DFT results

Sr2MgP2 (Cmc21, #36) by PET-OMat-S (machine-learned potential) → average volume per atom 27.2 Å³/atom
Sc4C3 (I-43d, #220), Se atom occupying a C lattice site (SeC), sublattice concentration 1/12 by HSE06 hybrid DFT → calculated largest energy gap near the Fermi level 0.795 eV, calculated electronic gap between occupied and empty levels 0.000 eV
NbMnIrAl (F-43m, #216) by PBEsol+SOC (remark: doubtful: the average over energy may be far from the value at the Fermi level itself, and can even change the other way) → density of electronic states g(E) within roughly 0.4 eV on either side of the Fermi level 0.323 states/eV per atom
MgLa2MoO6 (R-3, #148), neutral vacant O site (VO), 30 atoms per supercell by DFT (PBEsol) → density of electronic states g(E) within roughly 0.4 eV on either side of the Fermi level 0.348 states/eV per atom, degree of spin polarisation around E_F 73.82 %, total spin moment per cell 6.055 Bohr magnetons, highest spin magnetic moment among all atomic sites 1.137 Bohr magnetons
NaSr4B3N6 (Im-3m, #229), neutral B-on-N antisite (BN), 28 atoms per supercell by r2SCAN+rVV10 → total spin moment per cell 2 Bohr magnetons, highest spin magnetic moment among all atomic sites 0.496 Bohr magnetons
LaRhNiSnAs (P4/nmm, #129) by r2SCAN+rVV10 → average volume per atom 19.1 Å³/atom
Zr3PdHg4 (I4/mmm, #139) by DFT (PBEsol) (remark: doubtful: the cell and its end members may not have kept one structure) → energy relative to the composition-weighted average of ZrHg and PdHg in their P4/mmm forms 53.54 meV atom⁻¹
PtCoO2 (R-3m, #166) by rev-vdW-DF2 (remark: doubtful: the average over energy may be far from the value at the Fermi level itself, and can even change the other way) → density of electronic states g(E) within roughly 0.4 eV on either side of the Fermi level 0.278 states/eV per atom
Cs2TiF4Cl2 (C2/m), (010) surface, 13.7 Å film by DFT-LDA → calculated E_gap 3.12 eV
Ag2Al (Fmmm) by EAM (force field) (remark: doubtful: it relaxed to a cell whose proportions differ from the given one's by over 8%) → average volume per atom 17.5 Å³/atom
Ba6MoWO12 (R-3, #148) by r2SCAN+rVV10 (remark: doubtful: it includes the strain energy of another functional's geometry) → formation energy per atom -2.89 eV/atom
La3Cu2Sn2 (Immm, #71), (1 0 0) slab, 10.9 Å thin film by r2SCAN meta-GGA → surface energy 1.12 J/m2